DFT-PBEsol predicts that the (110) La2Co3 surface (Cmce, no. 64) (d_slab = 6.4 Å) has a density of states within about 0.2 eV of the Fermi level of 1.099 states/eV per atom, a spin polarisation near the Fermi level of -33.01 % and a largest spin moment on one atom of 1.271 μB.
DFT-PBE gives the (11-20) Zr3NbC4 surface (R-3m, no. 166) (d_slab = 8.2 Å) a density of states within about 0.2 eV of the Fermi level of 0.313 states/eV per atom.
optB88-vdW gives the (10-10) w-indium(III) nitride surface (d_slab = 12.4 Å) an ionization energy of 5.3 eV.
RPBE gives the (110) ordered Hf0.5Ti0.5N surface (P4/mmm, no. 123) (d_slab = 8.8 Å) (remark: doubtful: it includes the strain energy of another functional's geometry) a surface energy of 1.1 J/m2.
DFT-PBE predicts that Ga3NAs2 (P3m1, no. 156) has a volume of 20 Å³/atom.
PBEsol+D3 gives the (100) face of Ga2S3 (gallium sesquisulfide) (Imm2, no. 44) (d_slab = 7.3 Å) an electron affinity of 4.0 eV.
rev-vdW-DF2 predicts that an atomically thin sheet of 3R-niobium disulphide (3 ML) has a work function of 6.3 eV.
DFT-PBE predicts that the (100) Sc2Se2Te surface (I-4m2, no. 119) (d_slab = 8.2 Å) has an electron affinity of 5.1 eV.
WC gives BiCuSeO (P4/nmm, no. 129) a calculated band gap of 0.2 eV. As measured, it has a band gap of 0.8 eV (ZrSiCuAs type, approximate).
DFT-PBE gives GeSnSi2O8 (Pmmm, no. 47) a hole mass (harmonic mean over directions) of 1.535 m_e and an energy of mixing from GeSi3O8 and GeSn3O8 in the Pmmm structure of 120.1 meV/atom.
DFT-PBE gives CsKNO8I (I-4m2, no. 119) (remark: doubtful: the average over energy may be far from the value at the Fermi level itself, and can even change the other way) a density of states within about 0.4 eV of the Fermi level of 0.639 states/eV per atom.
hybrid DFT (HSE06) predicts that the (11-20) Ga2BAs3 surface (P3m1, no. 156) (d_slab = 3.9 Å) has an electron affinity of 3.5 eV.
HSE06@PBE predicts that the (001) surface of HfO2 (Pbca) (5.0 Å film) has an electron affinity of 3.6 eV. Experimentally, HfO2 (phase not stated) has an electron affinity of 2.5 eV.
DFT-PBE predicts that CrAl3O6 (R3, no. 146) has a largest spin moment on one atom of 2.800 μB.
DFT (LDA) gives an As atom occupying a Se lattice site (next to 3 Ta) in TaWS2Se2 (P3m1, no. 156) (doped with 25% arsenic) a density of states within about 0.4 eV of the Fermi level of 0.399 states/eV per atom.
DFT-PBEsol gives the (110) CsCl-type LiPd surface (d_slab = 10.4 Å) a work function of 4.0 eV.
DFT (LDA) gives an I atom occupying a Se lattice site (site 8 of 9) in ordered CdS0.1Se0.9 (P1, no. 1) (substitution level 1/18) a calculated widest gap near the Fermi level of 0.298 eV and a calculated gap between filled and empty levels of 0.000 eV.
DFT-PBE predicts that the (100) face of Li2GeO3 (lithium metagermanate) (Cmc21, no. 36) (d_slab = 14.5 Å) has an ionization energy of 6.2 eV.
DFT-PBE gives the (11-20) ZrMoN2 surface (P-6m2, no. 187) (d_slab = 4.4 Å) a work function of 3.7 eV.
DFT (r2SCAN) predicts that an atomically thin sheet of In3AlGa2Se4Te2 (remark: doubtful) has an ionization energy of 5.6 eV.
DFT-PBE gives a neutral In vacancy defect (site 2 of 2) in Sc4In3N7 (C2/m, no. 12) (pure-element reservoirs, 42-atom supercell) (remark: doubtful: it includes the strain energy of another functional's geometry) a defect formation energy of 3.8 eV.
PET-MAD-S 1.6 (machine-learned potential) predicts that the (11-20) InScZnO4 surface (R3m, no. 160) (d_slab = 6.8 Å) has a surface energy of 1.2 J/m2.
HSE06@PBE gives the (11-20) hexagonal yttrium(III) oxide surface (P-3m1, no. 164) (d_slab = 7.3 Å) an electron affinity of 1.3 eV. In experiments on Y2O3 (Ia-3), the electron affinity is 1.84 eV.
GLLB-SC gives ZrSiC2 (P63mc, no. 186) a mean electron mass of 0.54 m_e.